Simulation summary

Formula & Symmetry & Theory & Result \\
\hline
MgZnSe2 & I-42d & r2SCAN & hole mass (harmonic mean over directions) 0.419 m_e; energy relative to the P-4m2 structure -4.28 meV/atom \\
Al$_{6}$BAs$_{7}$ & R3m & r2SCAN & hole mass (harmonic mean over directions) 0.229 m_e \\